First-principles data

DFT (r2SCAN) predicts that trigonal MoSe2TaTe2 [P3m1, trigonal] ((0001) in-plane biaxial strain of +1.6%, no out-of-plane cell relaxation) has an electronic DOS in a window of about ±0.2 eV centered on the Fermi energy of 0.481 states/eV per atom. DFT (PBEsol) gives tetragonal hafnium copper germanide Hf2CuGe [P4/mmm, tetragonal] an electronic DOS in a window of about ±0.2 eV centered on the Fermi energy of 0.701 states/eV per atom, an avg. Fermi velocity vF of 3.483 10⁵ m/s, an isotropic shear modulus μ (Hill approximation) of 41.44 GPa, an E_VRH of 113.0 GPa, an elastic stiffness constant C11 of 170.5 GPa and an elastic stiffness constant C12 of 115.1 GPa. PBEsol+SOC gives trigonal strontium lanthanum palladium phosphide SrLaPd2P2 [P-3m1, trigonal] an electronic DOS in a window of about ±0.2 eV centered on the Fermi energy of 0.242 states/eV per atom. HISS gives A15 GaV3 [Pm-3n, cubic] an electronic DOS in a window of about ±0.2 eV centered on the Fermi energy of 1.033 states/eV per atom. DFT (LDA) predicts that orthorhombic tin germanide Sn2Ge3 [Imma, orthorhombic] has an electronic DOS in a window of about ±0.2 eV centered on the Fermi energy of 0.060 states/eV per atom. DFT (r2SCAN) gives tetragonal CN2Ti3 [I4/mmm, tetragonal] an electronic DOS in a window of about ±0.2 eV centered on the Fermi energy of 0.345 states/eV per atom, an isotropic shear modulus μ (Hill approximation) of 206.0 GPa, an E_VRH of 497.6 GPa, an elastic stiffness constant C11 of 557.0 GPa, an elastic stiffness constant C12 of 171.4 GPa and an elastic stiffness constant C13 of 136.7 GPa. r2SCAN+SOC predicts that cubic intermetallic PdZn2 [Fm-3m, cubic] has an electronic DOS in a window of about ±0.2 eV centered on the Fermi energy of 0.297 states/eV per atom and an avg. Fermi velocity vF of 11.34 10⁵ m/s. r2SCAN+D3(BJ) predicts that tetragonal strontium niobium oxide Sr2NbO4 [I4/mmm, tetragonal] has an electronic DOS in a window of about ±0.2 eV centered on the Fermi energy of 0.411 states/eV per atom. r2SCAN+SOC gives orthorhombic rhodium boride Rh2B [Pnnm, orthorhombic] an electronic DOS in a window of about ±0.2 eV centered on the Fermi energy of 0.788 states/eV per atom. r2SCAN+D3(BJ)-ATM predicts that hexagonal tungsten vanadium carbide WV3C4 [P-6m2, hexagonal] has an electronic DOS in a window of about ±0.2 eV centered on the Fermi energy of 0.780 states/eV per atom. r2SCAN+SOC gives Sr2FeCuO6 [R-3] (on the lattice of Sr2FeAuO6) an electronic DOS in a window of about ±0.2 eV centered on the Fermi energy of 0.404 states/eV per atom, a maximum site-projected spin moment of 2.654 μB and a maximum absolute m_orb over all atomic sites of 0.065 μB. WC predicts that cubic intermetallic IrRu [Pm-3m, cubic] has an electronic DOS in a window of about ±0.2 eV centered on the Fermi energy of 2.025 states/eV per atom, an avg. Fermi velocity vF of 3.079 10⁵ m/s, a spin polarization near EF of 9.10 % and a maximum site-projected spin moment of 0.368 μB. DFT (PBEsol) predicts that tetragonal intermetallic CoPdNi2 [P4/mmm, tetragonal] has an electronic DOS in a window of about ±0.2 eV centered on the Fermi energy of 1.505 states/eV per atom, an avg. Fermi velocity vF of 2.425 10⁵ m/s, a spin polarization near EF of -78.59 %, an isotropic shear modulus μ (Hill approximation) of 101.3 GPa, an E_VRH of 263.2 GPa and an elastic stiffness constant C11 of 307.2 GPa. hybrid DFT (HSE06) predicts that tetragonal intermetallic Hf2TaMo3 [P4mm, tetragonal] has an electronic DOS in a window of about ±0.2 eV centered on the Fermi energy of 0.776 states/eV per atom. OFR2 predicts that tetragonal intermetallic HfZrMo2 [P4/mmm, tetragonal] (lattice fixed to that of HfTaMo2) has an electronic DOS in a window of about ±0.2 eV centered on the Fermi energy of 1.523 states/eV per atom and an avg. Fermi velocity vF of 4.213 10⁵ m/s. optB86b-vdW gives SrAuSn2Si [I4mm] an electronic DOS in a window of about ±0.2 eV centered on the Fermi energy of 0.259 states/eV per atom. hybrid DFT (HSE06) predicts that hexagonal intermetallic Ti3Co [P63/mmc, hexagonal] has an electronic DOS in a window of about ±0.2 eV centered on the Fermi energy of 0.875 states/eV per atom. DFT (r2SCAN) gives CoCuAl4 [R-3m] an electronic DOS in a window of about ±0.2 eV centered on the Fermi energy of 0.462 states/eV per atom, a polarization-averaged intraband plasma energy of 6.306 eV, a Drude ħω_p (ab-plane component) of 6.653 eV, a ħω_p,c of 5.548 eV, a direction-averaged ρλ of 9.543 10⁻¹⁶ Ω m² and a ρλ perpendicular to the c-axis of 8.809 10⁻¹⁶ Ω m². hybrid DFT (HSE06) gives orthorhombic yttrium aluminum silicide YAlSi [Cmcm, orthorhombic] an electronic DOS in a window of about ±0.2 eV centered on the Fermi energy of 0.228 states/eV per atom. hybrid DFT (HSE06) predicts that monoclinic sodium oxide NaO3 [P21, monoclinic] (uniaxial strain ∥ [001]: +1%, transverse dimensions constant) (remark: doubtful: it relaxed to a cell whose proportions differ from the given one's by over 8%) has an electronic DOS in a window of about ±0.2 eV centered on the Fermi energy of 0.523 states/eV per atom, a total energy per atom referenced to zero strain of 0.192 meV atom⁻¹ and a uniaxial stress (tension positive) of 0.364 GPa. DFT (LDA) predicts that tetragonal zinc thallium tin antimonide ZnTl2SnSb4 [I-42m, tetragonal] has an electronic DOS in a window of about ±0.2 eV centered on the Fermi energy of 0.086 states/eV per atom. DFT (LDA) gives W2N [P63/mmc] (+1.5% biaxial strain in the (10-10) plane) an electronic DOS in a window of about ±0.2 eV centered on the Fermi energy of 0.587 states/eV per atom, a total energy per atom referenced to zero strain of 9.552 meV atom⁻¹ and a direction-averaged in-plane stress σip (positive for tension) of 8.673 GPa. r2SCAN+D3(BJ) gives trigonal PtSSnTe3 [P3m1, trigonal] an electronic DOS in a window of about ±0.2 eV centered on the Fermi energy of 0.344 states/eV per atom. DFT (LDA) gives Mo2IrCuAl2 [F222] an electronic DOS in a window of about ±0.2 eV centered on the Fermi energy of 0.449 states/eV per atom.